Simulation summary

According to LDA, Li₂RbAs [R3m, rhombohedral] (remark: doubtful: it includes the strain energy of another functional's geometry) has an E$_{form}$ of -0.6 eV per atom.

Experiment gives YCuO2 (phase not stated) at ambient pressure an optical gap of 3.5 eV. At the HSE level, hexagonal delafossite YCuO$_{2}$ (under an applied pressure of 5 GPa) shows a calculated E$_{g}$ of 4.2 eV.